Simulation summary

Ta(110) + 3.3 Cl nm⁻² (terrace), etch step *TaOCl2 + *Cl → TaOCl3(g) (the Ta is an adatom, and takes Cl from the terrace), 1.23 nm² slab cell | transition-state theory on RPBE//r2SCAN+rVV10 (remark: not checked against measurements; the products lie above the transition state) | log10 of the first-order rate constant k (s⁻¹) for crossing the barrier at 25 °C 1.3 | log10 of the first-order rate constant k (s⁻¹) for crossing the barrier at 250 °C 6.2 | log10 of the first-order rate constant k (s⁻¹) for crossing the barrier at 600 °C 8.7
germanium (100)-(2×1) whose dimers each hold one SH and one hydrogen, with all SH on the same side of the row, etch step (*Ge)2(*GeH)Ge(SH) + HF(g) + HF(g) → (*Ge)2GeF(SH) + *GeH2 + HF(g) (HF breaking the Ge-Ge dimer bond, with a second HF as the proton's relay), site Ge coordinated initially by S (2.26 Å) plus Ge (2.45, 2.46, 2.50 Å), 1.28 nm² surface cell | transition-state theory on HSE06-D3(BJ)//r2SCAN+rVV10 (remark: r2SCAN+rVV10 missed its lab check on barriers; the relay never takes the proton) | log10 of the kinetic constant in s⁻¹ for the adsorbed molecule passing over the barrier at 25 °C -14.9 | log10 of the kinetic constant in s⁻¹ for the adsorbed molecule passing over the barrier at 250 °C -2.7 | log10 of the kinetic constant in s⁻¹ for the adsorbed molecule passing over the barrier at 600 °C 3.7
β-Si3N4(0001) surface with 6.0 NH2/nm² and 6.0 NH/nm², reaction N-H* + Zr(OMe)4 → N-Zr(OMe)3* + MeOH (first ligand exchange), A_cell = 1.50 nm² | transition-state theory on r2SCAN+rVV10 (remark: this method missed its lab check on barriers; the products lie above the transition state) | base-10 log of the elementary-step rate constant, in s⁻¹, from the adsorbed initial state at 100 °C 3.7 | base-10 log of the elementary-step rate constant, in s⁻¹, from the adsorbed initial state at 200 °C 5.5 | base-10 log of the elementary-step rate constant, in s⁻¹, from the adsorbed initial state at 300 °C 6.7 | base-10 log of the elementary-step rate constant, in s⁻¹, from the adsorbed initial state at 400 °C 7.5
bare Rh(111), reaction Me* → CH2* + H* (ligand's decomposition on a metal; following CH4 → Me* + H), 0.99 nm² cell | transition-state theory on RPBE//r2SCAN+rVV10 (remark: its electronic state is in doubt; r2SCAN+rVV10's magnetism here may be an artefact; this method's largest rise lies between other states) | log k (base 10, s⁻¹) relative to the beginning of the reaction pathway, T = 100 °C 8.3 | log k (base 10, s⁻¹) relative to the beginning of the reaction pathway, T = 200 °C 9.3 | log k (base 10, s⁻¹) relative to the beginning of the reaction pathway, T = 300 °C 9.9 | log k (base 10, s⁻¹) relative to the beginning of the reaction pathway, T = 400 °C 10.4
α-cristobalite SiO2(101) with 4.9 NH2 per 100 Å², etch step (*O)2SiF2 + HF(g) + HF(g) → (*O)SiF3 + *OH + HF(g) (HF breaking the Si-O back bond, with a second HF as the proton's relay; once the site has reacted with 1 HF), A_cell = 1.63 nm² | transition-state theory on r2SCAN+rVV10 (remark: this method missed its lab check on barriers; a higher saddle may lie on the way; the surface is metastable, as it has a lower form) | log base 10 of the per-second reaction rate constant of the adsorbed species at 25 °C -9.0 | log base 10 of the per-second reaction rate constant of the adsorbed species at 250 °C 0.1 | log base 10 of the per-second reaction rate constant of the adsorbed species at 600 °C 4.9
hydroxylated α-Al2O3(0001) surface (15.3 bridging OH/nm²), etch step *Al + *OH + HF(g) + H2O(g) → *Al-F + H2O(g) + H2O(g) (HF turning OH into H2O, with H2O as the proton's relay), 1.37 nm² slab cell | transition-state theory on HSE06-D3(BJ)//r2SCAN+rVV10 (remark: not checked against measurements; a lower path may exist; a surface atom is also pulled from its site; the products lie above the transition state) | log10 of the kinetic constant in s⁻¹ for the adsorbed molecule passing over the barrier at 25 °C -17.1 | log10 of the kinetic constant in s⁻¹ for the adsorbed molecule passing over the barrier at 250 °C -4.6 | log10 of the kinetic constant in s⁻¹ for the adsorbed molecule passing over the barrier at 600 °C 2.0
hydroxylated β-Ga2O3(010), with 5.8 terminal OH and 5.8 bridging OH per nm², reaction O-H* + SiH3(NiPr2) → O-SiH3* + HNiPr2 (first ligand exchange), 1.37 nm² cell | transition-state theory on r2SCAN+rVV10 (remark: this method missed its lab check on barriers; other bonds change too) | base-10 log of the elementary-step rate constant, in s⁻¹, from the adsorbed initial state at 100 °C 5.8 | base-10 log of the elementary-step rate constant, in s⁻¹, from the adsorbed initial state at 200 °C 7.0 | base-10 log of the elementary-step rate constant, in s⁻¹, from the adsorbed initial state at 300 °C 7.7 | base-10 log of the elementary-step rate constant, in s⁻¹, from the adsorbed initial state at 400 °C 8.2
otherwise clean InN(11-20) surface, reaction OH* → O* + H* (decomposition of an adsorbed fragment; the group's H moves to a surface N atom that is three or more bonds from its site, and its O atom bonds to a surface In atom that is two bonds from its site) at two bonded surface atoms (In-OH and N-H), in-plane supercell area 1.40 nm² | transition-state theory on r2SCAN+rVV10 (remark: this method missed its lab check on barriers; the reference surface relaxed to a lower form) | base-10 logarithm of the barrier-crossing rate constant in s⁻¹ at 400 °C 7.5 | base-10 logarithm of the barrier-crossing rate constant in s⁻¹ at 550 °C 8.3 | base-10 logarithm of the barrier-crossing rate constant in s⁻¹ at 700 °C 8.9
(110) surface of silicon with every outermost atom terminated by a single hydrogen atom, etch step (*Si)Si(OH)3 + H2O(g) + H2O(g) → *SiH + H2O(g) + Si(OH)4(g) (H2O breaking the last Si-Si back bond, with a second H2O as the proton's relay; once the site has reacted with 2 H2O), A_cell = 1.25 nm² | transition-state theory on HSE06-D3(BJ)//r2SCAN+rVV10 (remark: r2SCAN+rVV10 missed its lab check on barriers; a lower path may exist; in some methods the barrier is that of a needless saddle; the relay never takes the proton) | log base 10 of the per-second reaction rate constant of the adsorbed species at 25 °C -10.3 | log base 10 of the per-second reaction rate constant of the adsorbed species at 250 °C -0.8 | log base 10 of the per-second reaction rate constant of the adsorbed species at 600 °C 4.3
amorphous InGaZnO4 with 6.9 OH/nm², reaction O-H* + O-SiHCl2* → (O)2SiHCl* + HCl (later ligand exchange; following O-H* + SiHCl3 → O-SiHCl2* + HCl; the grafted Si is bonded to one O of the surface), in-plane supercell area 1.16 nm² | transition-state theory on rev-vdW-DF2//r2SCAN+rVV10 (remark: r2SCAN+rVV10 missed its lab check on barriers; may be largely strain; one patch of a glass that a learned potential made) | base-10 logarithm of the barrier-crossing rate constant in s⁻¹ at 100 °C 3.1 | base-10 logarithm of the barrier-crossing rate constant in s⁻¹ at 200 °C 4.9 | base-10 logarithm of the barrier-crossing rate constant in s⁻¹ at 300 °C 6.1 | base-10 logarithm of the barrier-crossing rate constant in s⁻¹ at 400 °C 6.9
amorphous HfO2 with 6.7 OH/nm², reaction O-H* + O-HfCl3* → (O)2HfCl2* + HCl (later ligand exchange; following O-H* + HfCl4 → O-HfCl3* + HCl; the grafted Hf is bonded to one O and one OH of the surface), in-plane supercell area 1.19 nm² | transition-state theory on rev-vdW-DF2//r2SCAN+rVV10 (remark: r2SCAN+rVV10 missed its lab check on barriers; a higher saddle may lie on the way; may be largely strain; one patch of a glass that a learned potential made; the products lie above the transition state) | base-10 logarithm of the barrier-crossing rate constant in s⁻¹ at 100 °C 1.8 | base-10 logarithm of the barrier-crossing rate constant in s⁻¹ at 200 °C 3.9 | base-10 logarithm of the barrier-crossing rate constant in s⁻¹ at 300 °C 5.4 | base-10 logarithm of the barrier-crossing rate constant in s⁻¹ at 400 °C 6.3
InF3(01-12), ligand transfer F* + B(CH3)3 → CH3* + BF(CH3)2, which hands CH3 to a top In atom (originally bonded to 6 F), 1.17 nm² cell | transition-state theory on ωB97M-V//r2SCAN+rVV10 (remark: r2SCAN+rVV10 missed its lab check on barriers; the products lie above the transition state) | log10 of the kinetic constant in s⁻¹ for the adsorbed molecule passing over the barrier at 150 °C 11.6 | log10 of the kinetic constant in s⁻¹ for the adsorbed molecule passing over the barrier at 250 °C 11.9 | log10 of the kinetic constant in s⁻¹ for the adsorbed molecule passing over the barrier at 350 °C 12.1
clean Si0.5Ge0.5(100)-p(2×2) with buckled dimers, etch step (*Ge)(*GeF)(*Si)SiF → (*Ge)(*Si)SiF2 + *Ge (F moving from its neighbour; once the site has reacted with 1 F2), A_cell = 1.22 nm² | transition-state theory on HSE06-D3(BJ)//r2SCAN+rVV10 (remark: r2SCAN+rVV10 missed its lab check on barriers; one random arrangement of the alloy) | log₁₀[k(25 °C)/s⁻¹] for the barrier-crossing step -7.5 | log₁₀[k(250 °C)/s⁻¹] for the barrier-crossing step 1.2 | log₁₀[k(600 °C)/s⁻¹] for the barrier-crossing step 5.9
bare Al(111) surface, reaction Cl* + SiH3* → SiH3Cl (ligand's removal by a reducing agent's fragment; following SiH3Cl → SiH3* + Cl*; the grafted Si is bonded to one Al of the surface), in-plane supercell area 1.10 nm² | transition-state theory on r2SCAN+rVV10 (remark: not checked against measurements) | base-10 logarithm of the barrier-crossing rate constant in s⁻¹ at 100 °C -3.6 | base-10 logarithm of the barrier-crossing rate constant in s⁻¹ at 200 °C -0.3 | base-10 logarithm of the barrier-crossing rate constant in s⁻¹ at 300 °C 1.8 | base-10 logarithm of the barrier-crossing rate constant in s⁻¹ at 400 °C 3.3
clean GaAs(110), reaction Te (adatom) + As (top layer) → Te (top layer) + As (adatom) (an adatom's exchange into the top layer), 1.35 nm² cell | transition-state theory on rev-vdW-DF2//r2SCAN+rVV10 (remark: not checked against measurements) | base-10 logarithm of the barrier-crossing rate constant in s⁻¹ at 400 °C 7.3 | base-10 logarithm of the barrier-crossing rate constant in s⁻¹ at 550 °C 8.3 | base-10 logarithm of the barrier-crossing rate constant in s⁻¹ at 700 °C 9.0
adsorbate-free GaN(10-10), reaction NH3(g) → NH2* + H* (dissociative adsorption; NH2 goes to the Ga atom and H to the N atom) at two top atoms that face each other across a trough (bare Ga and bare N), in-plane supercell area 1.32 nm² | transition-state theory on RPBE//r2SCAN+rVV10 (remark: r2SCAN+rVV10 missed its lab check on barriers) | log10[k(700 °C)/s⁻¹], starting from the adsorbed state 12.4
hydroxylated bixbyite In2O3(111), with 3.4 bridging OH per nm², reaction O-H* + In(EtCp) → O-In* + EtCpH (first ligand exchange), 1.78 nm² cell | transition-state theory on r2SCAN+rVV10 (remark: this method missed its lab check on barriers; a higher saddle may lie on the way; the products lie above the transition state) | log10[k(100 °C)/s⁻¹], starting from the adsorbed state -3.9 | log10[k(200 °C)/s⁻¹], starting from the adsorbed state -0.3 | log10[k(300 °C)/s⁻¹], starting from the adsorbed state 2.0 | log10[k(400 °C)/s⁻¹], starting from the adsorbed state 3.7
wurtzite ZnO(0001) with a bridging hydroxyl coverage of 5.6 OH/nm², reaction O-InMe(dmp)* + H2O → O-In(OH)(dmp)* + CH4 (co-reactant's ligand exchange; following O-H* + InMe2(dmp) → O-InMe(dmp)* + CH4; the grafted In is bonded to one O and one OH of the surface; dmp = 3-dimethylaminopropyl), in-plane supercell area 1.08 nm² | transition-state theory on rev-vdW-DF2//r2SCAN+rVV10 (remark: r2SCAN+rVV10 missed its lab check on barriers; a higher saddle may lie on the way; other bonds change too; the polar slab has an unscreened field; the reference surface relaxed to a lower form) | log10[k(400 °C)/s⁻¹], starting from the adsorbed state 3.6
otherwise clean 2×1-reconstructed Si(001) with one P atom at the closest like top site that shares no bond with the site, reaction SiH2Cl* → SiH2* + Cl* (decomposition of an adsorbed fragment; the group's Cl moves to a surface Si atom that is three or more bonds from its site, and its Si atom bonds to a surface Si atom that is two bonds from its site) at the two atoms of one dimer (Si-SiH2Cl and Si-Cl), in-plane supercell area 2.36 nm² | transition-state theory on rev-vdW-DF2//r2SCAN+rVV10 (remark: r2SCAN+rVV10 missed its lab check on barriers; a state with two lone dangling bonds may have a lower, spin-polarized form; may be too high, as neighbouring dimers tilt alike at a saddle; the reference surface relaxed to a lower form) | base-10 logarithm of the barrier-crossing rate constant in s⁻¹ at 400 °C 7.4 | base-10 logarithm of the barrier-crossing rate constant in s⁻¹ at 600 °C 8.4 | base-10 logarithm of the barrier-crossing rate constant in s⁻¹ at 800 °C 9.0 | base-10 logarithm of the barrier-crossing rate constant in s⁻¹ at 1000 °C 9.5
TiN(111), with a full layer of NH in the places of the next N, reaction N-H* + AlCl3 → N-AlCl2* + HCl (first ligand exchange), 0.93 nm² cell | transition-state theory on r2SCAN+rVV10 (remark: this method missed its lab check on barriers; the products lie above the transition state) | log10[k(100 °C)/s⁻¹], starting from the adsorbed state 1.4 | log10[k(200 °C)/s⁻¹], starting from the adsorbed state 3.8 | log10[k(300 °C)/s⁻¹], starting from the adsorbed state 5.3 | log10[k(400 °C)/s⁻¹], starting from the adsorbed state 6.4
otherwise clean InSb(110) surface, reaction H* + H* → H2(g) (recombinative desorption) at two top atoms that face each other across a trough (In-H and Sb-H), in-plane supercell area 1.80 nm² | transition-state theory on ωB97M-V//r2SCAN+rVV10 (remark: r2SCAN+rVV10 missed its lab check on barriers) | base-10 logarithm of the barrier-crossing rate constant in s⁻¹ at 300 °C 4.7 | base-10 logarithm of the barrier-crossing rate constant in s⁻¹ at 400 °C 5.9 | base-10 logarithm of the barrier-crossing rate constant in s⁻¹ at 500 °C 6.8
bare W(110) surface, reaction C5H5* → C5H4* + H* (ligand's decomposition on a metal; following CpH → C5H5* + H), in-plane supercell area 1.13 nm² | transition-state theory on r2SCAN+rVV10 | base-10 logarithm of the barrier-crossing rate constant in s⁻¹ at 100 °C 2.6 | base-10 logarithm of the barrier-crossing rate constant in s⁻¹ at 200 °C 4.9 | base-10 logarithm of the barrier-crossing rate constant in s⁻¹ at 300 °C 6.4 | base-10 logarithm of the barrier-crossing rate constant in s⁻¹ at 400 °C 7.5
bare Pt(111) surface, reaction NH2* → NH* + H* (ligand's decomposition on a metal; following NH3 → NH2* + H), in-plane supercell area 1.07 nm² | transition-state theory on RPBE//r2SCAN+rVV10 (remark: not checked against measurements; its electronic state is in doubt) | base-10 logarithm of the barrier-crossing rate constant in s⁻¹ at 100 °C -2.8 | base-10 logarithm of the barrier-crossing rate constant in s⁻¹ at 200 °C 0.6 | base-10 logarithm of the barrier-crossing rate constant in s⁻¹ at 300 °C 2.8 | base-10 logarithm of the barrier-crossing rate constant in s⁻¹ at 400 °C 4.3